Calculated properties

Compound & Symmetry & Case & Theory & Result & measured \\
\hline
InGaSn & Fmmm & - & r2SCAN meta-GGA & absorption cross section per particle volume (C_abs/V) for a small sphere immersed in water, 400 to 700 nm 3.7 μm²/μm³; absorption cross section per particle volume (C_abs/V) for a small sphere immersed in water, 700 to 1350 nm 1.1 μm²/μm³ & - \\
NbCu & Cmcm & - & r2SCAN meta-GGA & shear modulus of elasticity 49.8 GPa; modulus of elasticity 136 GPa; Poisson ratio (ν) 0.37; theoretical density 8.77 g/cc; bulk modulus 173 GPa; AU 2.0 & - \\
RaSrGdBiO₆ & C2/c & Gd-155 Moessbauer spectrometry & r2SCAN meta-GGA & gadolinium isomer shift δIS (rel. to source in SmPd₃ matrix) 0.47 mm/s; eQV_zz(Gd) -2.23 mm/s; Vzz(Gd) -5.06 ×10²¹ V/m² & - \\
Zr₂Mo & Cmcm & - & r2SCAN meta-GGA & unscreened Drude ħω_p 4.75 eV; unscreened plasma energy (minimum over polarisation directions) 3.75 eV; ħω of the lowest plasmon 17.71 eV; localized surface plasmon resonance quality factor −ε1/ε2 at 633 nm 0.07; solar-weighted absorptance of an optically thick sample 37 %; daylight transmittance of a 10 nm film 22 % & - \\
CsKCd₂P₂ & P3̄m1 & - & r2SCAN+rVV10 & ΔEf -0.47 eV/atom & - \\
Sc2Ru5SnB2 & P4/mbm & - & r2SCAN meta-GGA & mean atoms-in-molecules (AIM) basin volume for Sc 10.0 Å3; mean atoms-in-molecules (AIM) basin volume for Ru 17.2 Å3; mean atoms-in-molecules (AIM) basin volume for Sn 16.0 Å3; mean atoms-in-molecules (AIM) basin volume for B 7.9 Å3 & - \\
Ca₃As₂ & R3̄c & - & r2SCAN+rVV10 & convex hull distance ΔE_hull 62 meV/atom; cohesive energy per atom 3.87 eV/atom; theoretical density 2.92 g/cc & Ca3As2 (phase not stated): density 3.031 g/cm³ (298 K) \\
CaTi₂S₄ & C2/m & - & r2SCAN meta-GGA & dNN(Ti–S) 2.44 Å; dNN(Ca–S) 2.79 Å & - \\